- Tl2CmP2S7 (space group C2/m): r2SCAN+rVV10 shifted to the HSE06 gap long-wavelength index of refraction 2.42, optical permittivity ε_opt 5.87, RI at 589 nm 2.55, zero-frequency electronic birefringence Δn(0) 0.120, birefringence at a wavelength of 589 nm 0.136, Abbe number 15
- Rh3PtB2 (space group Pm): DFT (r2SCAN) elastic tensor component C46 -1.3 GPa
- normal spinel magnesium orthostannate: r2SCAN shifted to the HSE06 gap long-wavelength index of refraction 1.83, optical permittivity ε_opt 3.34, RI at 589 nm 1.87, Abbe number 27, direct absorption edge (α = 1 μm⁻¹) 3.78 eV, calculated absorption onset energy minus bandgap 0.00 eV
- Sr2MnPt3Sn4 (space group P-4m2): DFT (r2SCAN) DOS(EF) 0.41 per eV per atom
- EuSn3I8 (space group R-3m): r2SCAN+rVV10 me* 0.41 m0
- vanadyl arsenate (space group Pna2_1): DFT (r2SCAN) me* 5.20 m0
- TaNbMo2 (space group F-43m): DFT (r2SCAN) first-neighbor distance r(Nb–Mo) 2.79 Å, first-neighbor distance r(Ta–Mo) 2.79 Å, first-neighbor distance r(Ta–Nb) 2.79 Å
- congolite (iron chlorine boracite): r2SCAN+U largest magnetic moment from the spin density integrated over an atomic sphere 3.42 Bohr magnetons, average spin splitting within 1 eV below the valence band maximum 0.000 eV, mean spin splitting ⟨ΔEs⟩ of the empty bands (lowest 1 eV) 0.00 eV, energy difference E_non-AM − EAM between the most stable non-altermagnetic and altermagnetic orders 0.8 meV per magnetic atom